amorphous InGaZnO4 (a-InGaZnO4), O atom (bonded to 1 Ga and 3 Zn; 3.92 Å from the defect) at interstitial H (charge +1; as a hydroxyl; nearest metals Ga at 2.3 Å, In at 2.5 Å, Zn at 2.5 Å, In at 2.8 Å and In at 3.4 Å) / LAK on r2SCAN geometries (remark: such values missed their lab check; a learned potential made the glass; includes a lasting rearrangement of the glass) / ¹⁷O quadrupolar coupling constant C_Q -2.52 MHz